First-principles data

compound & space group & theory & interband imaginary permittivity ε″ at 0.5 eV & interband imaginary permittivity ε″ at 0.75 eV & interband imaginary permittivity ε″ at 1 eV & interband imaginary permittivity ε″ at 1.25 eV & interband imaginary permittivity ε″ at 1.5 eV & interband imaginary permittivity ε″ at 2 eV \\
\hline
ordered ZrAs0.75P0.25 & #166 & r²SCAN & 54 & 29 & 41 & 19 & 12 & 11 \\